Computed values

When a single bismuth atom on the (0001) face of hafnium is calculated with RPBE (remark: the same calculation in r2SCAN+rVV10 missed its lab check on barriers; the slab's magnetism may be an artefact), the minimum activation energy for surface diffusion by hopping is 0.129 eV. We ran harmonic transition-state theory on r²SCAN+rVV10//rev-vdW-DF2 on the reaction MoBr4* + H* → MoBr3* + HBr* on Mo/Si-terminated tetragonal MoSi2(110) (remark: the same calculation in rev-vdW-DF2 missed its lab check on barriers; the saddle is only one stage's, and another may be higher; DFT didn't follow the whole path; the saddle is mainly another motion than the bond's breaking) and found that its log10 of the forward rate constant in site⁻¹ s⁻¹ at 200 °C and unit coverages is -7.9, its log10 of the forward rate constant in site⁻¹ s⁻¹ at 300 °C and unit coverages is -4.2, its log10 of the forward rate constant in site⁻¹ s⁻¹ at 400 °C and unit coverages is -1.6 and its log10 of the reverse rate constant in s⁻¹ at 300 °C, per site at unit coverages is 11.0. We ran HSE06 hybrid DFT on interstitial N in bixbyite In2O3 [Ia-3] (net spin 1 μB at charge +4 and 0 μB at charge +3, in a metastable form at charge +3) (remark: the same atoms are lower as another defect; the host also self-traps holes; such barriers missed their lab check, and real ones can be far lower) and found that its classical hole-capture energy barrier from the crossing of the configuration-coordinate curves, initial charge +3 is 0.26 eV. When the reaction Hf(N(CH3)2)Cp(NH)* → Hf(N(CH3)2)(Cp)* + NH* on Hf/N-terminated HfN(100) is calculated with rev-vdW-DF2 (remark: this method puts whole depositions too far uphill), the ΔE_rxn (species adsorbed separately) is 1.71 eV. When silver diffusion via vacancies in AlIr [Pm-3m] (substitutional on the Al site, paired with V_Al) is calculated with r2SCAN meta-GGA (remark: this method missed its lab check; the ideal crystal is unstable in this method; may not be converged with the cell's size), the Q at fixed vacancy concentration is 2.90 eV. We ran DFT-LDA on tetragonal HfO₂:Ce (P42/nmc, Ce at 12.5% of cations) (-2% biaxial strain relative to the polar phase's (001) plane, lowest-energy orientation for this phase, one Hf₂₈Ce₄O₆₄ SQS cell) (remark: not checked against measurements; the tetragonal cell is distorted, and is tetragonal only on average) and found that its shortest pseudocubic lattice parameter is 4.932 Å, its intermediate-length cell edge in the pseudocubic setting is 5.114 Å and its longest pseudocubic lattice parameter is 5.180 Å. We ran rev-vdW-DF2 on an ordered monolayer of the phosphonic acid C4H11O3P (R-PO(OH)2 → RPO3H* + ½ H2, R = butyl) on pristine Al(111) (molecules packed at 4.15 per nm², 2 to a cell) and found that its n(gauche) for the tail bonds is 0 per cell, its avg. no. of bonds to substrate is 2 per molecule and its average length of the bonds between the molecule's oxygen and surface aluminum is 1.94 Å. We ran r2SCAN meta-GGA on Lu on Hf's site next to a vacancy of O in monoclinic HfO2 [P21/c] (on the O site with 3 Hf neighbours at a mean 2.08 Å, net spin 0 μB at charge -1 and 1 μB at charge -2) (remark: the pair isn't bound at some charges; one charge would lose its carrier to a band; such energies were too low in their lab check) and found that its vertical electron photoionization energy of the defect in charge state -2 is 0.59 eV.